PBEsol run on Ta3Nb2N5 (No. 187), neutral nitrogen self-interstitial, 40-atom cell, chemical potentials of the pure elements finished: formation enthalpy = 4.30 eV
MACE-MPA-0 (machine-learned potential) run on MgZn7S5Se3 (No. 8), neutral zinc vacancy defect (site 1 of 7), 32-atom cell, chemical potentials of the pure elements finished: formation enthalpy = 3.27 eV